Calculated properties

Formula, Symmetry, System, Method, Remark, Result
adsorbate-free Ge(100) with tilted dimers in a p(2×2) arrangement, -, "band of the C-H stretch of CH3 bonded to N (the lower in wavenumber of 2 such; one mode per cell) at the reacting site after the step SiMe3(NMe2) → SiMe3* + NMe2*, 1.3 nm² cell", r2SCAN+rVV10, the product may have lower forms, average length of the stretching bonds 1.105 Å; Cartesian force constant of the bonded pair projected onto the bond axis 26.3 eV/Å²
monoclinic hafnia, -, "S_O-Va_O complex, charge -1, spin 1/2, on the O site with 3 Hf at a mean 2.08 Å and the O site with 3 Hf at a mean 2.08 Å, about C1 symmetry, nucleus: S with 4 Hf at 2.37 to 3.03 Å and 1 O at 2.72 Å, part of the defect, 2.37 Å from the atom with the most spin", DD-PBE0 on HSE06 geometries, this charge is never the stable one; the isotropic part lacks core polarization, isotropic ³³S hyperfine constant -2.96 MHz; ³³S anisotropic hf interaction constant b (A_parallel = a_iso + 2b) 0.70 MHz
"amorphous multicomponent oxide with In, Ga and Zn cations in a mole ratio of 4:1:1", -, "In atom (bonded to 6 O; 2.56 Å from the defect) at interstitial H (charge -1; as a hydroxyl; nearest metals In at 2.6 Å, In at 2.7 Å, In at 2.8 Å, Zn at 3.2 Å and In at 3.2 Å)", HSE06 on r2SCAN geometries, "such values missed their lab check, which had only other elements; a learned potential made the glass; it may ionize in a larger cell; metals trap two of the electrons, and in HSE06 such forms are almost never as stable as charge +1", C_Q(¹¹⁵In) -162 MHz
bixbyite indium(III) oxide, #206, "N_O-Va_O complex, net spin 1 μB at charge +2 and 0 μB at charge +1, in a metastable form at charge +2", DFT-HSE06, one charge is never the lowest (negative U), mass-weighted lattice relaxation ΔQ between the +2 and +1 charge states 3.29 amu^½ Å; maximum atomic displacement between charge states +2 and +1 0.28 Å
decomposition of CoH(PF3)4* to Co(PF3)4* + H* over silicon-terminated CoSi2(111) with preadsorbed cobalt (6.1 atoms/nm²), -, 1.49 nm² cell, harmonic transition-state theory on rev-vdW-DF2, "this method missed its lab check on clean surfaces' barriers; the barrier may be far too high, as the path may not begin at the reactant's lowest pose; the program warned about an electronic state; only an estimate, as no saddle converged; may be too fast, as any rise to the separated fragments isn't counted", log10 of the reaction probability per incident gas molecule at 300 °C -0.3
*CHCCHCHO → *CHCHCCH + *O over Pt(111), -, -, r2SCAN+rVV10//rev-vdW-DF2, the same calculation in rev-vdW-DF2 missed its lab check, activation energy (E_a) relative to the adsorbed reactant state 1.75 eV
"amorphous multicomponent oxide with In, Ga and Zn cations in a mole ratio of 3:1:1", -, "O atom (neighbours Ga at 1.82 Å (which has 4 O), Ga at 2.04 Å (6 O), In at 2.17 Å (4 O); 4.14 Å from the defect) at an O vacancy holding one H (charge 0; as H on metal; the missing O was bonded to 2 In and 2 Zn; nearest metals Zn at 1.9 Å, In at 2.3 Å, In at 2.3 Å, Zn at 2.5 Å and Zn at 3.1 Å)", HSE06 on r2SCAN geometries, not checked against measurements; a learned potential made the glass; it may ionize in a larger cell; this form is never the stable one in HSE06, one-third of the trace of the ¹⁷O hyperfine tensor -93.0 MHz; smallest-magnitude ¹⁷O A-tensor principal component -80.0 MHz; oxygen-17 principal hyperfine parameter A of intermediate magnitude -81.0 MHz; ¹⁷O hyperfine principal value (largest in magnitude) -116 MHz
Si, Fd-3m, "interstitial Ru at the Frank partial of interstitial type, Burgers vector 1/3⟨111⟩, line along ⟨110⟩, fault plane (111), core structure: 5/7 ring, with every atom fourfold, one defect per 15.4 Å of line", HSE06 on r2SCAN geometries, the same calculation in r2SCAN missed its lab check, "segregation energy to the dislocation for charge state 0, sign chosen so that positive means attraction 1.14 eV"
"(2×2)-O/Ru(0001), 0.25 ML in hcp hollow sites", -, "gain peak (mostly the antisymmetric C-H stretch of CH3 bonded to Pt) in the infrared difference spectrum (after less before, reacting groups only, field normal to the surface, 20 cm-1 line width) of the step Pt(MeCp)Me3 → Pt(MeCp)Me2* + Me*, 1.0 nm² cell", r2SCAN+rVV10, not checked against measurements; the product may have lower forms, IR intensity gained per cell (single-line equivalent at equal height) 9.4 km/mol
ScAl, Pm-3m, "Zr migration by the vacancy mechanism, on Sc's site, paired with a vacancy of Sc, rich limits set by the pure elements or spontaneous vacancies, ignoring other compounds", PBEsol on r2SCAN geometries, "the same calculation in r2SCAN missed its lab check; the whole cell distorts, so it may depend on the cell's size; diffusion in real samples may be far faster", activation energy for diffusion including vacancy formation in the scandium-rich limit 2.92 eV; activation energy for diffusion including vacancy formation in the aluminum-rich limit 1.99 eV
wurtzite ZnO, P63mc, "Ag on Zn's site next to N on O's site, charge -1, spin 1/2, about C3v symmetry, nucleus: O with 3 Zn at 1.92 to 1.93 Å and 1 Ag at 2.25 Å, 3.59 Å from the atom with the most spin, mean of 3 alike", DFT-HSE06, -, a_iso(¹⁷O) -8.27 MHz; ¹⁷O anisotropic HFCC A_aniso (A∥ = A_iso + 2A_aniso) -5.10 MHz; ¹⁷O quadrupole coupling constant 1.56 MHz; quadrupolar asymmetry parameter η_Q 0.17; spin-up minus spin-down electron count in the atom's Voronoi cell 0.029 electrons; integrated s spin density inside the atomic PAW sphere 0.001 electrons
amorphous indium zinc oxide with an atomic In:Zn ratio of 5:1, -, "In atom (bonded to 6 O at 2.12 to 2.36 Å), defect-free, quenched sample 3", DFT-r2SCAN, "such values missed their lab check, which had only other elements; a learned potential made the glass; the sign means little, as η is near 1", C_Q(¹¹⁵In) 94 MHz; η_Q 0.93
P-doped amorphous SiO2 (PSG) with eight Si atoms for every P atom (simulation cell Si32P4O74), -, "reaction Si-O + CH3OH → Si-OCH3 + H-O of one molecule with one Si-O bond, at one 1.63 Å bond picked for a low transition state and for a low product, with the attacked Si bonded to 4 O, and the leaving O to 2 Si at an angle of 126° to the bond", rev-vdW-DF2 on r2SCAN+rVV10 geometries, the same calculation in r2SCAN+rVV10 missed its lab check on reaction energies; the glass is a bond-switching model, "net reaction energy E_rxn (reference: molecule in vacuum and empty glass matrix, negative values favorable) -0.56 eV"
V_O near the a-La2O3/a-HfO2 interface, -, "5.8 Å into the amorphous La2O3 from interface 2, at a site bonded to 4 La", HISS, one site in one model; includes a wider rearrangement of the stack; not converged with the cell's size; the same calculation in HSE06 missed its lab check, thermodynamic transition level ε(+1/0) relative to the valence band maximum of amorphous La2O3 4.21 eV
"amorphous multicomponent oxide with In, Ga and Zn cations in a mole ratio of 1:4:1", -, "O atom (neighbours Ga at 1.79 Å (which has 4 O), Ga at 1.84 Å (4 O), Ga at 1.93 Å (5 O); 2.23 Å from the defect) at an O vacancy (charge +2; the missing O was bonded to 3 Ga; nearest metals Ga at 2.4 Å, Ga at 2.7 Å, Ga at 2.9 Å, Ga at 3.3 Å and Ga at 3.5 Å)", r2SCAN with a full core hole, such values missed their lab check; a learned potential made the glass, change in oxygen K-edge X-ray absorption onset energy from that of the same atom without the defect 0.41 eV; change in oxygen K-edge X-ray absorption centroid energy from that of the same atom without the defect 0.15 eV
gas-phase reaction between Sn(CH3)4 and SiF2 yielding the insertion product Sn(SiF2CH3)(CH3)3, -, -, ωB97M-V//ωB97X-D3(BJ), -, Eckart transmission coefficient for the highest-energy transition state at 100 °C 1.1; Eckart transmission coefficient for the highest-energy transition state at 200 °C 1; Eckart transmission coefficient for the highest-energy transition state at 300 °C 1; Eckart transmission coefficient for the highest-energy transition state at 400 °C 1
gas-phase reaction NiHBr → Ni + HBr, -, -, transition-state theory on CCSD(T)//PBE0-D3(BJ), not checked against measurements; the saddle lies below the separated products; a ground state's spin is unsure; the program warned about an electronic state, log10 k∞ (s⁻¹) at 200 °C -6.5; log10 k∞ (s⁻¹) at 300 °C -3.1; log10 k∞ (s⁻¹) at 400 °C -0.6
ZrSiO4, I41/amd, "La on Zr's site next to interstitial H, charge -1, spin 1/2, about C1 symmetry, nucleus: La with 8 O at 2.31 to 2.57 Å, part of the defect, 3.74 Å from the atom with the most spin", DD-PBE0 on HSE06 geometries, hardly checked against measurements for such a metal; this charge is never the stable one; the isotropic part lacks core polarization, isotropic HFCC for lanthanum-139 -0.61 MHz; lanthanum-139 axial hyperfine parameter b (with A∥ = a + 2b) 0.31 MHz
RuAl (ruthenium aluminide), #221, Ga_Al, RPBE on r2SCAN geometries, not checked against measurements, heat of solution of gallium (references: bulk Ga and bulk Al) 0.73 eV
gaseous SbF3, -, name: antimony trifluoride, binary-encounter-Bethe (BEB) theory on G0W0 levels//ωB97X-D3(BJ), not checked against measurements, total electron-impact ionization cross section at 200 eV 6.24 Å²; total electron-impact ionization cross section at 500 eV 4.03 Å²; total electron-impact ionization cross section at 1000 eV 2.54 Å²
gaseous Zr(NMe2)3(SMe), -, name: tris(dimethylamido)(methanethiolato)zirconium, binary-encounter-Bethe (BEB) theory on Hartree-Fock orbitals with an ωB97M-V threshold, not checked against measurements, total electron-impact ionization cross section at 8 eV 0.0402 Å²; total electron-impact ionization cross section at 10 eV 0.830 Å²; total electron-impact ionization cross section at 12 eV 2.50 Å²; total electron-impact ionization cross section at 15 eV 5.61 Å²; total electron-impact ionization cross section at 20 eV 12.7 Å²; total electron-impact ionization cross section at 30 eV 23.3 Å²
Al, Fm-3m, "randomly placed Zn atoms on Al sites, 12.0 per 100 lattice sites", DFT-PBEsol, -, mass per unit volume 3.28 g/cm3; ΔV/V_0 vs. the defect-free crystal with equal site count (uncertainty ≥ 0.5 percentage points) -1.2 %
cubic BAs, F-43m, interstitial Au, DD-RSH-CAM, "a lower state may be missing; a charge may not be stable; unreliable, as a larger cell changes the relaxation energy greatly; this method missed its lab check on levels", Franck–Condon relaxation energy on hole trapping by the 0 charge state 0.36 eV; average phonon energy ⟨ħω⟩ for hole trapping at a defect of charge 0 22 meV
AlN (aluminum nitride), #216, "Zn_Al at the ISF on the (111) plane, charge -1", HSE06 on r2SCAN geometries (VASP), not checked against measurements; uncertain by about 0.02 eV from the potential step across the fault, "dopant segregation energy at the site closest to the fault plane, taken from the side of the polar fault with the lower dopant energy, negative values meaning segregation is favored 0.371 eV; dopant segregation energy at the most favorable site near the fault, taken from the side of the polar fault with the lower dopant energy, negative values meaning segregation is favored -0.013 eV"
otherwise clean GaAs(110), -, "reaction H* + H* → H2(g) (recombinative desorption) at two bonded surface atoms (Ga-H and N-H), 1.35 nm² cell", HSE06-D3(BJ)//r2SCAN+rVV10, not checked against measurements, "reaction energy with products at infinite separation 1.27 eV; reaction energy to the adsorbed products, before desorption 1.15 eV; desorption energy of the gaseous product 0.12 eV"
initially clean Nb(110) after adsorption of 1.1 F atoms per nm², -, "removal of one surface atom as Nb(g), 0.92 nm² cell", rev-vdW-DF2//r2SCAN+rVV10, not checked against measurements; an upper bound, "minimum removal energy over the sites sampled, any ligands coming from the surface 8.39 eV"
uncovered (110) face of tantalum, -, "C atom (bonded to O and Mo; one of 2 alike) of intact adsorbed Mo(CO)6, coverage 0.81 per nm²", RPBE ΔSCF on r2SCAN+rVV10 geometries, not checked against measurements, C 1s core-level shift (work function of the adsorbate-free surface added) with respect to C bound to O and Mo in gaseous molybdenum hexacarbonyl -2.78 eV
adsorbate-free GaN(11-20), -, "neutral Ca atom on Ga's site, 1.14 nm² cell", r2SCAN+rVV10, this method missed its lab check, "ΔE_seg, 5th → 2nd atomic layer (< 0 if favourable) -0.55 eV; segregation energy E_seg in the third atomic layer relative to the fifth (negative if favourable) -0.29 eV; 5th-to-4th-layer segregation energy (negative if favourable) -0.13 eV"
(100)-oriented t-ZrO2 (P42/nmc) between two iridium (110) electrodes shorted together, -, "8 cation planes thick, clamped to the polar phase's lattice, pseudocubic indices, fourfold axis in the plane along the polar phase's long axis, fcc Ir strained to fit the film, abrupt single-domain model", RPBE on r2SCAN+rVV10 geometries, not checked against measurements, energy relative to the same capacitor with the film in the polar phase 19 meV per formula unit; combined interface and field term in the energy relative to the polar-film capacitor -0.22 J m⁻²
"amorphous multicomponent oxide with In, Ga and Zn cations in a mole ratio of 1:1:4", -, "O atom (bonded to 2 In and 2 Zn; 2.65 Å from the defect) at an O vacancy with one H 3.6 Å away (charge -1; as H on metal; the missing O was bonded to 2 In and 2 Zn; the metals nearest to the vacant site are In at 1.8 Å, In at 2.1 Å, Zn at 2.3 Å, Zn at 2.4 Å and In at 3.5 Å)", DFT-r2SCAN, "not checked against measurements; a learned potential made the glass; it may ionize in a larger cell; metals trap two of the electrons, and in HSE06 such forms are almost never as stable as charge +1; without the cell's charged background, about 0.2 eV higher per unit of positive charge; with the core hole its sign may differ", "ΔE_B(O 1s, initial state) with respect to the pristine-film O average -0.42 eV; defect-induced initial-state shift in the O 1s binding energy of the same atom -0.41 eV"
α-cristobalite SiO2(101) with 4.9 single silanols per nm², -, "band of the antisymmetric Si-O stretch of O bonded to La and two Si (mixed with the Si-O stretch of O bonded to La and Si; one mode per cell) at the reacting site before the step La-O-H* + Hf(NMe2)4 → La-O-Hf(NMe2)3* + HNMe2 (earlier: LaCp3 binds at O-H and loses Cp as CpH, then H2O replaces the grafted group's Cp with OH, releasing CpH (twice)), 1.6 nm² cell", rev-vdW-DF2, "not checked against measurements; other bonds also changed, which the equation doesn't show", "infrared intensity I_⊥ (per cell, field perpendicular to the surface plane) 410 km/mol"
a-C:H with a hydrogen content of 36 at.% (simulation cell C96H54), -, "reaction C=C + HBr → C(Br)-CH of one molecule with one C=C bond, at one 1.37 Å bond picked for a low product, with the attacked C bonded to 1 H and 2 C, and the double bond's other C to 3 C at angles of 108° and 127° to the bond", rev-vdW-DF2 on r2SCAN+rVV10 geometries, the same calculation in r2SCAN+rVV10 missed its lab check on reaction energies; the glass is a bond-switching model, "net reaction energy E_rxn (reference: molecule in vacuum and empty glass matrix, negative values favorable) -1.71 eV"